{"compound": "Ba16Zr3Ti12WO48", "space_group": "R3m", "method": "DFT-r2SCAN", "enthalpy of formation [eV atom⁻¹]": -3.39}
{"compound": "Ca2Sn3O8", "space_group": "R-3m", "method": "r²SCAN+rVV10", "enthalpy of formation [eV atom⁻¹]": -2.39}
{"compound": "Ca9Si5", "space_group": "P6_3/m", "method": "DFT-r2SCAN", "enthalpy of formation [eV atom⁻¹]": -0.51}
{"compound": "Ag2CuAsO4", "space_group": "P1", "method": "DFT-r2SCAN", "enthalpy of formation [eV atom⁻¹]": -0.77}
{"compound": "SrZnIn2Sn", "space_group": "I4mm", "method": "r²SCAN+rVV10", "enthalpy of formation [eV atom⁻¹]": -0.41}
{"compound": "Cs3SrCu4(SO4)8", "space_group": "P1", "method": "r²SCAN+U", "enthalpy of formation [eV atom⁻¹]": -1.57}
{"compound": "La2Ir2O7", "space_group": "Fd-3m", "method": "DFT-PBEsol", "enthalpy of formation [eV atom⁻¹]": -2.07}
{"compound": "Ti2W", "space_group": "P-3m1", "method": "DFT-PBEsol", "enthalpy of formation [eV atom⁻¹]": -0.01}
{"compound": "Hf3ZrN2", "space_group": "Amm2", "method": "DFT-r2SCAN", "enthalpy of formation [eV atom⁻¹]": -1.36}
{"compound": "La9Co2Sn3", "space_group": "P-3m1", "method": "DFT-r2SCAN", "enthalpy of formation [eV atom⁻¹]": -0.49}
{"compound": "Pr2Mo3O12", "space_group": "C2/c", "method": "DFT-r2SCAN", "enthalpy of formation [eV atom⁻¹]": -2.70}
{"compound": "Hf4ZrC5", "space_group": "I4/m", "method": "DFT-r2SCAN", "enthalpy of formation [eV atom⁻¹]": -1.07}
{"compound": "Ba2NiScPO3", "space_group": "P4/nmm", "method": "DFT-PBEsol", "enthalpy of formation [eV atom⁻¹]": -2.45}
{"compound": "SrBi2O6", "space_group": "P4_2/mnm", "system": "non-spin-polarized", "method": "DFT-r2SCAN", "enthalpy of formation [eV atom⁻¹]": -1.37}
{"compound": "HfTeO5", "space_group": "C2/c", "method": "DFT-r2SCAN", "enthalpy of formation [eV atom⁻¹]": -2.19}
{"compound": "Ca3La2Ag3CrF18", "space_group": "P1", "method": "DFT-r2SCAN", "enthalpy of formation [eV atom⁻¹]": -3.41}
{"compound": "Ga27As25N2", "space_group": "P1", "method": "DFT-r2SCAN", "enthalpy of formation [eV atom⁻¹]": -0.41}
{"compound": "Ag24PdP7Te32", "space_group": "P1", "method": "r²SCAN+rVV10", "enthalpy of formation [eV atom⁻¹]": 0.03}
{"compound": "Mg2Pt5Si3", "space_group": "P4/mbm", "method": "r²SCAN+rVV10", "enthalpy of formation [eV atom⁻¹]": -0.62}
{"compound": "rhodonite (manganese metasilicate)", "method": "r²SCAN+U", "enthalpy of formation [eV atom⁻¹]": -2.71, "experimental value": "formation enthalpy = -301.3 kcal/mol, or -2.613 eV/atom (291 K, crystalline)"}
{"compound": "BiPdTe", "space_group": "P213", "method": "DFT-r2SCAN", "enthalpy of formation [eV atom⁻¹]": -0.35}
{"compound": "Cd3BeTe4", "space_group": "I-42m", "method": "r²SCAN+rVV10", "enthalpy of formation [eV atom⁻¹]": -0.49}
{"compound": "CaDy3Mn4Si4", "space_group": "P4mm", "method": "DFT-r2SCAN", "enthalpy of formation [eV atom⁻¹]": -0.61}
{"compound": "AgCu3Ga4Se8", "space_group": "P1", "method": "r²SCAN+rVV10", "enthalpy of formation [eV atom⁻¹]": -0.54}